Calculated properties

| compound | space group | case | theory | ωp,intra [eV] |
|---|---|---|---|---|
| ScCo3C | Pm-3m | - | r2SCAN, from the optical spectrum | 3.31 |
| ScTiN2 | R-3m | wavelength: 633, thickness: 10 | r2SCAN, from the optical spectrum | 5.74 |
| HoAu3Ga7 | R-3c | - | r2SCAN, from the optical spectrum | 3.66 |
| Nb2Cr2C3 | Cmcm | wavelength: 633, thickness: 10 | r2SCAN, from the optical spectrum | 2.17 |